Q: What does r2SCAN+rVV10 give for the (001) surface of MnCO3 [P2/c, No. 13] (11.6 Å thick) (remark: not the ground state)?
A: The magnetic moment is 1.00 Bohr magnetons per atom.

Task: estimate the DFT-HSE06 result for stannite Ag2CdSnSe4.
Answer: calculated width of the largest electronic gap close to EF 0.753 eV and calculated energy gap between occupied and unoccupied states 0.753 eV